Simulation summary

| compound | symmetry | system | functional | remark | result |
|---|---|---|---|---|---|
| Ge4Se3Te | P21/m | sheet, 1 layer | HSE12s | - | electron affinity 3.2 eV |
| AlFe₂Si (110) surface | P4/mmm, no. 123 | 11.8 Å thin film | PBEsol+DMFT | - | maximum long-time d-shell magnetic moment in the paramagnetic phase 1.048 μB; max. d-shell μ_inst 1.923 μB; quasiparticle mass enhancement factor m*/m_b 1.944 |
| Ga₄InNAs₄ (010) surface | Cm, no. 8 | 3.9 Å thin film | r2SCAN meta-GGA | - | ionization potential 5.6 eV |
| MnRh2Al | Fm-3m | (110) surface, 6.3 Å film | optB86b-vdW | doubtful: it includes the strain energy of another functional's geometry | surface energy σ 2.3 J m-2 |